Simulation summary

| compound | case | method | remark | result |
|---|---|---|---|---|
| Ga vacancy near the HfO₂/GaAs(110) interface | 5.0 Å from interface 2 on the GaAs side, lower GaAs (110) abutting HfO₂, 4×As coordination | TASK | one site in one model; one charge is only metastable; the defect moves or rebonds away from this site; the same calculation in HSE06 missed its lab check | E_t − E_v (+3/+2), GaAs -0.07 eV; E_t − E_v (+3/+1), GaAs -0.35 eV; E_t − E_v (+2/+1), GaAs -0.64 eV |
| near-interfacial As vacancy in the Al₂O₃/GaAs(001) heterostructure (Ga-terminated substrate) | depth 1.7 Å in GaAs from interface 1, upper cation-terminated GaAs(001)/Al₂O₃ interface | DFT-r2SCAN | one site in one model; the defect moves or rebonds away from this site; includes a wider rearrangement of the stack; a lower state of another sort isn't counted; the same calculation in HSE06 missed its lab check | E_t − E_v (+1/-1), GaAs 0.65 eV |